compound, symmetry, system, method, remark, result
RbPbI3, I4/mcm, in the unit cell of CsPbI3, PET-OMat-S (machine-learned potential), without LO-TO splitting, ω_max(Γ) 105 1/cm
ordered Cd0.2Hg0.8Te, I-4, -, Stillinger-Weber (force field), -, incompressibility 42 GPa